Simulation summary

According to r2SCAN, W2Ta2S3Te3Se2 [P3m1] (remark: doubtful: it includes the strain energy of another functional's geometry) has an alloy formation enthalpy from the P3m1 parent compounds W2Ta2S3Se5 and W2Ta2S3Te5 of 10.32 meV/atom.
According to LDA, W2Ta2S3Te4Se [P3m1] (remark: doubtful: it includes the strain energy of another functional's geometry) has an alloy formation enthalpy from the P3m1 parent compounds W2Ta2S3Se5 and W2Ta2S3Te5 of 8.773 meV/atom.